{"formula": "ZnCeLiAs₂", "sg": "P3m1, No. 156", "xc": "DFT (r2SCAN)", "electron mass (in the ab plane) [m_e]": 0.57, "electron mass (along c) [m_e]": 1.0}
{"formula": "NdCsO₂", "sg": "P6₃/mmc, No. 194", "xc": "DFT (r2SCAN)", "electron mass (in the ab plane) [m_e]": 0.47, "electron mass (along c) [m_e]": 0.67}
{"formula": "PdY₂SrO₅", "sg": "P4/mbm, No. 127", "xc": "DFT (r2SCAN)", "electron mass (in the ab plane) [m_e]": 5.3, "electron mass (along c) [m_e]": 3.2}
{"formula": "TaOF3", "sg": "P42/mnm", "xc": "r2SCAN+rVV10", "electron mass (in the ab plane) [m_e]": 6.0, "electron mass (along c) [m_e]": 0.37}